Sc2Au2C (space group R-3m)
functional: PET-OMat-S (machine-learned potential)
energy of formation: -0.55 eV per atom

TiZrGe (space group P4/nmm, #129)
functional: DFT-r2SCAN
density: 6.343 g/cm³
mean distance to the nearest neighbour: 2.647 Å
lattice constant a: 3.868 Å
lattice constant c: 7.411 Å
mean distance from the Zr site to its 8 nearest neighbours: 2.812 Å

HfVCSi (space group Pmn2_1, #31)
functional: HSE12s
density of states within about 0.2 eV of the Fermi level: 0.452 states/eV per atom

CuGa3P2S2 (space group P-4m2, #115)
functional: DFT-HSE06
calculated smallest direct gap: 1.853 eV
hole mass (harmonic mean over directions): 0.397 m_e

Ta2TiSi2C5 (space group P3m1, #156), (11-20) in-plane biaxial strain of -3%
functional: DFT-r2SCAN
remark: without LO-TO splitting
top optical phonon: 821 cm⁻¹

zinc-blende MgSe (space group F-43m, #216), (110) in-plane biaxial strain of -2.25%
functional: PBE0
calculated smallest direct gap: 4.259 eV
measured: unstrained MgSe (zincblende, F-43m): band gap 4.0 eV

NaAg2BiCl6 (space group R3)
functional: DFT (LDA)
energy of formation: -1.15 eV per atom

β-SrBr2 (space group Fm-3m)
functional: DFT-HSE06
calculated smallest direct gap: 5.666 eV

Sc2GeSe4 (space group R-3m, #166)
functional: r²SCAN+D3(BJ)
remark: without LO-TO splitting
top optical phonon: 293 cm⁻¹

CuAsS2 (space group Pnma, #62)
functional: DFT-PBEsol
remark: doubtful
mean electronic relative permittivity: 15.74
mean lattice thermal conductivity at 300 K: 2.788 W/(m K)
mean lattice thermal conductivity at 300 K with a single isotope of each element: 2.793 W/(m K)
long-wavelength refractive index (mean over directions): 3.967

ordered GaP0.25As0.5Sb0.25 (space group Amm2, #38)
functional: GFN1-xTB (tight binding)
volume: 24.8 Å³ per atom

W2C (space group R-3m, #166)
functional: r²SCAN+rVV10
energy of formation: 0.03 eV per atom
measured: W2C (P-3m1): formation enthalpy -26.4 kJ/mol (298 K)

ordered W0.4Mo0.6 (space group R-3m, #166)
functional: PET-OMat-S (machine-learned potential)
energy of formation: -0.01 eV per atom

ordered Cd0.4Hg0.2Mg0.4S (space group R3m, #160)
functional: GAM
volume: 25.6 Å³ per atom

ZrZnGa2 (space group P4/mmm, #123)
functional: MACE-MPA-0 (machine-learned potential)
energy of formation: -0.51 eV per atom

Ir3Ga (space group P4/mmm, #123)
functional: DFT-PBEsol
lowest optical phonon at the zone centre (negative if imaginary): 88.85 cm⁻¹
resistivity from phonons at 300 K (in the basal plane): 12.84 μΩ cm
resistivity from phonons at 300 K (along c): 19.13 μΩ cm
electron-phonon coupling constant λ: 0.513
electrons' mean free path at 300 K: 5.594 nm